manganese orthogermanate (Mn2GeO4) in Fd-3m; Boltzmann equation in r²SCAN+U; relative contribution of phonon coherences to the lattice thermal conductivity at 300 K (BTE, r2SCAN+U): 5.00 %; average phonon linewidth-to-frequency ratio at 300 K from the Boltzmann transport equation with r2SCAN+U: 2.20 %
SnMg2SiN4 in Pmn2_1; r2SCAN meta-GGA; E_form: -0.90 eV atom⁻¹
NaMg3H2As3O12 in C2/c; r²SCANh, of the electrons alone, at long wavelengths; birefringence Δn: 0.055; refractive index: 1.658
ZnBaOSe in Cmcm; r2SCAN meta-GGA; magnetic moment per atom: 0.00 μB/atom
Li2ZnMnF6 in R3, temperature: 300; Boltzmann equation in r²SCAN; r2SCAN Boltzmann-equation mean phonon linewidth relative to frequency at 300 K: 5.63 %; fraction of the phonon thermal conductivity carried by interband tunneling at 300 K (r2SCAN BTE): 21.94 %
Ga4HgAs4Se in R3m; a photodiode's simulation (drift-diffusion, with HSE06's gap and carriers and r²SCAN+rVV10's spectrum); PD bandwidth: 46.51 GHz; bandwidth-efficiency product: 35.43 GHz; saturation photocurrent density: 18757.6 A/cm²; quantum efficiency under 940 nm illumination: 76 %
IrTh2Br2 in R-3m; rev-vdW-DF2; magnetic moment per atom: 0.00 μB/atom
Ag3LiO2 in Ibam; r2SCAN meta-GGA; D_calc: 7.18 g/cc; ΔE vs. competing phases: -26 meV/atom; cohesive energy: 3.31 eV atom⁻¹; vs lab value: density = 7.04 g/cm³
In2IrSr in Cmcm; r²SCAN+rVV10, for the best-conducting or the mean polarisation (remark: above a zero of ε1 at 1.50 eV that is too damped to count); lowest plasmon energy (best-conducting or mean polarization): 12.07 eV
AlInO3 in P6_3/mmc; HSE06 hybrid DFT; theoretical direct gap E_g^dir: 4.44 eV
Ru2Si3 in Pbcn; r2SCAN meta-GGA; shear modulus: 128 GPa; Young's modulus: 321 GPa
SnIn2ZnSb4 in I-42m; r²SCAN+rVV10; shear modulus: 24 GPa; Young's modulus: 63 GPa
Tl5Pd2Na5 in R-3m; r2SCAN meta-GGA; E_form: -0.19 eV atom⁻¹
SnBeAg2Se4 in I-4; HSE06 hybrid DFT; theoretical direct gap E_g^dir: 1.43 eV
MgNi4O8 in R-3m, temperature: 300; Boltzmann equation in the hybrid HSE06; HSE06 mean relative line width of the phonon modes at 300 K from the Peierls-Boltzmann equation: 0.70 %; ratio of coherences' conductivity κ_C to total lattice thermal conductivity at 300 K (Boltzmann equation, HSE06): 1.00 %
Rh4GaGe3 in R3; r²SCAN, from the Fermi surface; mean intraband plasma frequency: 2.94 eV